Simulation summary

Calculations on the etch step (*O)2SiF2 + HF(g) + NH3(g) → (*O)SiF3 + *OH + NH3(g) (HF breaking the Si-O back bond, with NH3 as the proton's relay) on amorphous SiO2 slab carrying 4.1 F atoms per nm² of surface (at the Si that starts bonded to F at 1.56, F at 1.58, O at 1.60 and O at 1.61 Å, whose 1.61 Å bond breaks, 1.45 nm² cell) with r2SCAN+rVV10 (remark: not checked against measurements; a lower adsorbed state, with the proton already passed, may exist; one patch of a glass that a learned potential made; one site of one small amorphous model; the surface is metastable, as it has a lower form) yield an E_coads (both molecules before reaction, negative when bound) of -1.41 eV.